Compound	Symmetry	Case	Method	Remark	Result
Cu	#225	under (001)[110] shear, all other stress components relaxed	DFT (PBEsol)	the same calculation in r2SCAN missed its lab check; in r2SCAN an instability sets in before the peak	ideal shear strength (first maximum of the true stress) 10.6 GPa
Mo atom inserted into amorphous GeSe₂	-	charge state +2, E_F at midgap, averaged over the lowest-energy site of each cell	HSE06 on r²SCAN geometries	not checked against measurements; a learned potential made the glass; the guest binds to a flaw of the glass in some cells; the glass settled further in some cells	solution energy (atomic Mo reference) -4.31 eV
adsorbed SiCl₃F on Si-terminated TaSi₂(10-12)	-	-	r²SCAN+rVV10//rev-vdW-DF2	the same calculation in rev-vdW-DF2 missed its lab check	binding energy to the surface (negative if bound) -0.41 eV; formation energy relative to HF(g), SiH₄(g), HCl(g) and H₂(g) -4.27 eV
amorphous 4:2:3 indium-gallium-zinc oxide	-	Zn atom (bonded to 4 O; 2.44 Å from the defect) at interstitial H (charge +1; as a hydroxyl; nearest metals Zn at 2.3 Å, Zn at 2.4 Å, Zn at 2.4 Å, In at 2.5 Å and Ga at 3.0 Å)	r2SCAN meta-GGA	such values missed their lab check; a learned potential made the glass	C_Q(⁶⁷Zn) -16.9 MHz; η_Q 0.69
wurtzite GaN	P63mc	Pt on Ga's site, net spin 3 μB at charge 0 and 2 μB at charge -1	HSE06 hybrid DFT	such values missed their lab check	emission bandwidth at 0 K for hole capture by a center of charge -1 0.34 eV
amorphous In2O3	-	O atom (bonded to 3 In at 2.10 to 2.16 Å), defect-free, quenched sample 3	r2SCAN meta-GGA	such values missed their lab check; a learned potential made the glass	nuclear quadrupole coupling constant C_Q of ¹⁷O 3.99 MHz; η_Q 0.54
product complex for the gas-phase protonolysis reaction WOF₄ + HCl → WOClF₃ + HF	-	multiplicity: singlet	PW6B95-D3(BJ)//ωB97X-D3(BJ)	not checked against measurements	ΔH_298 with respect to the isolated reactants -8.8 kJ mol⁻¹
gas-phase reaction Sn(OEt)4 + H2O → Sn(OH)(OEt)3 + EtOH	-	-	ωB97M-V//PBE0-D3(BJ)	not checked against measurements	298 K reaction enthalpy 5.8 kJ mol⁻¹; Δ_rG (298 K, 1 bar) -6 kJ mol⁻¹; Δ_rG (500 K, 1 bar) -16 kJ mol⁻¹; Δ_rG (700 K, 1 bar) -26 kJ mol⁻¹
Si–Si bond cleavage by water in the Si cluster model SiH(SiH₃)F-SiH₃ in the aqueous phase	-	3 additional explicit water molecules, pure water, associative mechanism	PBE0-D3(BJ)/SMD//B3LYP-D4	this method missed its lab check; in ωB97M-V/SMD it lies below a neighboring minimum, so is no barrier from that side	ΔG(separated reactants → TS1) for Si-O formation with 2 H transfers at 25 °C 60.1 kJ mol⁻¹
otherwise H-terminated Si(001)-(2×1)	-	reaction Si3H8(g) → Si3H7* + H* (dissociative adsorption) at the two atoms of one dimer (bare Si and bare Si), simulation cell of area 2.36 nm²	r²SCAN+rVV10	this method missed its lab check on barriers	activation energy E_a measured from the adsorbed state 0.09 eV; saddle-point energy relative to the reactant asymptote -0.53 eV; E_a,rev 2.13 eV; overall barrier height, max(E_j − E_i) over all states i and later states j 0.09 eV
bare (0001) face of ruthenium	-	tricarbonyl(trimethylenemethane)ruthenium adsorbed on a full inhibitor layer of pyridine (bound by pyridine → pyridine*; 2.5 per nm²), supercell area 1.57 nm², p_gas = 10 Pa	transition-state theory on optB88-vdW//r²SCAN+rVV10	not checked against measurements; with estimated vibrations	log10 θ_eq of the intact molecule at 250 °C, neglecting reactions -7.4
m-ZrO₂	-	substitutional carbon impurity at the oxygen site, charge +2, spin 1, on the O site with 3 Zr at a mean 2.09 Å, about C1 symmetry, nucleus: O with 3 Zr at 2.04 to 2.14 Å, 2.71 Å from the atom with the most spin	r²SCAN on HSE06 geometries	this charge is never the stable one; the ground state is unsure	oxygen-17 quadrupole coupling constant (QCC) -0.53 MHz; integrated spin magnetization in the atom's Voronoi volume 0.054 electrons